{"formula": "Cd2ZnO3", "sg": "Imm2", "case": "Ga substituting for Cd, 1 in 10", "xc": "SevenNet-l3i5 (machine-learned potential)", "substitution energy [eV]": -2.12}
{"formula": "Ti₄Co₇Ge₆", "sg": "Im3̄m", "case": "substitutional zinc on the germanium site (Zn_{Ge}), 1 of 12 replaced", "xc": "MACE-MPA-0 (machine-learned potential)", "substitution energy [eV]": 1.17}
{"formula": "Sc₅SiS₄", "sg": "I4/m", "case": "substitutional gallium on the silicon site (Ga_{Si}), 1 of 4 replaced", "xc": "DFT (PBEsol)", "substitution energy [eV]": 0.54}
{"formula": "Bi3S4", "sg": "R-3m", "case": "Se substituting for S (3-fold site), 1 in 16", "xc": "rVV10", "substitution energy [eV]": 0.14}
{"formula": "Ni₅CuGe₂", "sg": "Pbam", "case": "substitutional bismuth on the germanium site (Bi_{Ge}), 1 of 8 replaced", "xc": "hybrid DFT (HSE06)", "substitution energy [eV]": 1.87}
{"formula": "SrRh6Sb3As", "sg": "P-6m2", "case": "Ru substituting for Rh (11-fold site), 1 in 18", "xc": "WC", "remark": "doubtful: it includes the strain energy of another functional's geometry", "substitution energy [eV]": 0.60}
{"formula": "ordered Cd₀.₅Zn₀.₅Te", "sg": "C2", "case": "substitutional indium on the cadmium site (In_{Cd}) (site 2 of 3), 1 of 9 replaced", "xc": "DFT (PBEsol)", "remark": "doubtful", "substitution energy [eV]": 0.98}
{"formula": "AuCu₂AlS₄", "sg": "I4̄2m", "case": "substitutional cadmium on the aluminum site (Cd_{Al}), 1 of 4 replaced", "xc": "PET-OMAD-S (machine-learned potential)", "substitution energy [eV]": 1.94}